Formula	Space group	Method	Calculated band gap [eV]
Pb3ZrNb2O9	Cmmm	AM05	0.00